Calculated properties

r²SCAN gives an In atom (bonded to 6 O; 3.08 Å from the defect) at interstitial H (charge +1; as a hydroxyl; nearest metals Ga at 2.5 Å, Zn at 2.5 Å, Zn at 2.5 Å, Zn at 2.6 Å and Ga at 3.0 Å) in amorphous InGaZnO4 (remark: such values missed their lab check, which had only other elements; a learned potential made the glass) a ¹¹⁵In nuclear quadrupole coupling constant (C_Q) of -184 MHz and a η (EFG) of 0.86. LAK on r²SCAN geometries gives an In atom (bonded to 5 O; 3.36 Å from the defect) at an O vacancy holding two H (charge 0; as two H on metals; the missing O was bonded to 3 In and 1 Zn; nearest metals In at 1.9 Å, In at 2.5 Å, In at 2.5 Å, Zn at 2.6 Å and In at 3.6 Å) in non-crystalline In–Ga–Zn oxide with [In]:[Ga]:[Zn] = 5:1:3 (remark: such values missed their lab check, which had only other elements; a learned potential made the glass) a ¹¹⁵In nuclear quadrupole coupling constant (C_Q) of 362 MHz. r²SCAN gives an In atom (bonded to 4 O; 3.13 Å from the defect) at interstitial H (charge -1; as H on metal; nearest metals In at 1.8 Å, In at 2.7 Å, In at 2.7 Å, In at 3.1 Å and In at 3.1 Å) in non-crystalline In–Ga–Zn oxide with [In]:[Ga]:[Zn] = 10:1:1 (remark: such values missed their lab check, which had only other elements; a learned potential made the glass; usually not the lowest form at this charge) a ¹¹⁵In nuclear quadrupole coupling constant (C_Q) of 270 MHz and a η (EFG) of 0.66. LAK on r²SCAN geometries predicts that an In atom (bonded to 6 O; 2.53 Å from the defect) at interstitial H (charge +1; as a hydroxyl; nearest metals Ga at 2.4 Å, Ga at 2.5 Å, In at 2.5 Å, In at 2.6 Å and Ga at 3.1 Å) in amorphous In-Ga oxide (In:Ga = 1:1) (remark: such values missed their lab check, which had only other elements; a learned potential made the glass) has a ¹¹⁵In nuclear quadrupole coupling constant (C_Q) of -105 MHz. HSE06 on r²SCAN geometries gives an In atom (bonded to 5 O at 2.07 to 2.24 Å) in amorphous In-Ga-Zn oxide (In:Ga:Zn = 1:1:2) (defect-free, quenched sample 3) (remark: such values missed their lab check, which had only other elements; a learned potential made the glass) a ¹¹⁵In nuclear quadrupole coupling constant (C_Q) of -230 MHz. LAK on r²SCAN geometries gives an In atom (bonded to 4 O; 3.99 Å from the defect) at an O vacancy holding one H (charge +1; as H on metal; the missing O was bonded to 4 In; nearest metals In at 1.9 Å, In at 2.2 Å, In at 2.3 Å, In at 2.5 Å and In at 3.7 Å) in amorphous In2O3 (remark: such values missed their lab check, which had only other elements; a learned potential made the glass) a ¹¹⁵In nuclear quadrupole coupling constant (C_Q) of 101 MHz. r²SCAN gives an In atom (bonded to 6 O; to 5 O without the defect; 2.79 Å from the defect) at interstitial H (charge +1; as a hydroxyl; nearest metals In at 2.5 Å, Zn at 2.6 Å, In at 2.8 Å, In at 2.8 Å and Zn at 2.8 Å) in amorphous In-Ga-Zn oxide (In:Ga:Zn = 3:1:1) (remark: such values missed their lab check, which had only other elements; a learned potential made the glass; includes a lasting rearrangement of the glass; the sign means little, as η is near 1) a ¹¹⁵In nuclear quadrupole coupling constant (C_Q) of -106 MHz and a η (EFG) of 0.90. r²SCAN gives an In atom (bonded to 5 O; 3.93 Å from the defect) at interstitial H (charge -1; as a hydroxyl; nearest metals Ga at 2.4 Å, Ga at 2.5 Å, In at 2.6 Å, Ga at 2.7 Å and In at 2.9 Å) in non-crystalline In–Ga–Zn oxide with [In]:[Ga]:[Zn] = 1:4:1 (remark: such values missed their lab check, which had only other elements; a learned potential made the glass; metals trap two of the electrons, and in HSE06 such forms are almost never as stable as charge +1; includes a lasting rearrangement of the glass) a ¹¹⁵In nuclear quadrupole coupling constant (C_Q) of 217 MHz and a η (EFG) of 0.34. r²SCAN gives an In atom (bonded to 5 O; 3.91 Å from the defect) at an O vacancy holding one H (charge +1; as H on metal; the missing O was bonded to 3 In and 1 Ga; nearest metals In at 2.2 Å, In at 2.2 Å, In at 2.3 Å, Ga at 2.4 Å and In at 3.1 Å) in amorphous In-Ga-Zn oxide (In:Ga:Zn = 4:1:1) (remark: such values missed their lab check, which had only other elements; a learned potential made the glass) a ¹¹⁵In nuclear quadrupole coupling constant (C_Q) of -81 MHz and a η (EFG) of 0.32. LAK on r²SCAN geometries gives an In atom (bonded to 6 O at 2.10 to 2.30 Å) in amorphous In-Zn mixed oxide with a molar In-to-Zn ratio of 2:1 (non-defective cell, melt-quench realization 2) (remark: such values missed their lab check, which had only other elements; a learned potential made the glass) a ¹¹⁵In nuclear quadrupole coupling constant (C_Q) of -170 MHz. r²SCAN gives an In atom (bonded to 6 O at 2.10 to 2.25 Å) in amorphous In-Ga-Zn oxide (In:Ga:Zn = 3:1:2) (defect-free, quenched sample 1) (remark: such values missed their lab check, which had only other elements; a learned potential made the glass; the sign means little, as η is near 1) a ¹¹⁵In nuclear quadrupole coupling constant (C_Q) of 147 MHz and a η (EFG) of 0.99. r²SCAN predicts that an In atom (bonded to 6 O; 3.99 Å from the defect) at an O vacancy (charge 0; the missing O was bonded to 3 In and 1 Zn; nearest metals In at 1.2 Å, Zn at 2.1 Å, In at 2.3 Å, In at 3.1 Å and In at 3.2 Å) in amorphous In-Zn mixed oxide with a molar In-to-Zn ratio of 1:2 (remark: such values missed their lab check, which had only other elements; a learned potential made the glass; the structure isn't a minimum in HSE06) has a ¹¹⁵In nuclear quadrupole coupling constant (C_Q) of -189 MHz and a η (EFG) of 0.60. r²SCAN with semicore states gives an In atom (bonded to 5 O at 2.06 to 2.33 Å) in amorphous In-Ga-Zn oxide (In:Ga:Zn = 2:1:1) (defect-free, quenched sample 1) (remark: such values missed their lab check, which had only other elements; a learned potential made the glass) a ¹¹⁵In nuclear quadrupole coupling constant (C_Q) of -324 MHz. r²SCAN predicts that an In atom (bonded to 4 O; to 5 O without the defect; 2.32 Å from the defect) at an O vacancy (charge 0; the missing O was bonded to 1 In, 1 Ga and 1 Zn; nearest metals Ga at 1.6 Å, Zn at 1.7 Å, In at 2.3 Å, In at 3.0 Å and Zn at 3.1 Å) in non-crystalline In–Ga–Zn oxide with [In]:[Ga]:[Zn] = 4:2:3 (remark: such values missed their lab check, which had only other elements; a learned potential made the glass) has a ¹¹⁵In nuclear quadrupole coupling constant (C_Q) of 211 MHz and a η (EFG) of 0.50. LAK on r²SCAN geometries predicts that an In atom (bonded to 6 O; 3.00 Å from the defect) at an O vacancy holding two H (charge +2; as one H on metal and a hydroxyl; the missing O was bonded to 1 In and 2 Zn; nearest metals Zn at 1.9 Å, In at 2.2 Å, Zn at 2.4 Å, In at 3.1 Å and Zn at 3.6 Å) in non-crystalline In–Ga–Zn oxide with [In]:[Ga]:[Zn] = 2:1:3 (remark: such values missed their lab check, which had only other elements; a learned potential made the glass) has a ¹¹⁵In nuclear quadrupole coupling constant (C_Q) of -99 MHz. r²SCAN predicts that an In atom (bonded to 5 O; 3.73 Å from the defect) at an O vacancy holding two H (charge 0; as two H on metals; the missing O was bonded to 1 Ga and 3 Zn; nearest metals Zn at 1.7 Å, Zn at 1.9 Å, Zn at 1.9 Å, Ga at 2.4 Å and In at 3.5 Å) in non-crystalline In–Ga–Zn oxide with [In]:[Ga]:[Zn] = 1:2:1 (remark: such values missed their lab check, which had only other elements; a learned potential made the glass; includes a lasting rearrangement of the glass) has a ¹¹⁵In nuclear quadrupole coupling constant (C_Q) of 116 MHz and a η (EFG) of 0.87. LAK on r²SCAN geometries predicts that an In atom (bonded to 6 O; 3.20 Å from the defect) at an O vacancy holding one H (charge +1; as H on metal; the missing O was bonded to 2 Ga and 1 Zn; nearest metals Ga at 1.8 Å, Zn at 2.1 Å, Ga at 2.3 Å, Zn at 2.9 Å and In at 3.2 Å) in amorphous In-Ga-Zn oxide (In:Ga:Zn = 2:1:2) (remark: such values missed their lab check, which had only other elements; a learned potential made the glass) has a ¹¹⁵In nuclear quadrupole coupling constant (C_Q) of -265 MHz. HSE06 on r²SCAN geometries predicts that an In atom (neighbours O at 2.17, 2.17, 2.23, 2.24, 2.27 and 2.62 Å; H at 2.00 Å; nearest metal In at 3.29 Å; 2.0 Å from the defect) at an O vacancy holding one H (charge +1; as H on metal; the missing O was bonded to 3 In; nearest metals In at 2.0 Å, In at 2.1 Å, In at 2.2 Å, In at 3.7 Å and In at 3.7 Å) in amorphous In-Ga oxide (In:Ga = 3:1) (remark: such values missed their lab check, which had only other elements; a learned potential made the glass) has a ¹¹⁵In nuclear quadrupole coupling constant (C_Q) of 127 MHz and a η (EFG) of 0.78. r²SCAN gives an In atom (bonded to 5 O at 2.04 to 2.15 Å) in non-crystalline In–Ga–Zn oxide with [In]:[Ga]:[Zn] = 2:2:1 (non-defective cell, melt-quench realization 8) (remark: such values missed their lab check, which had only other elements; a learned potential made the glass) a ¹¹⁵In nuclear quadrupole coupling constant (C_Q) of 148 MHz and a η (EFG) of 0.50.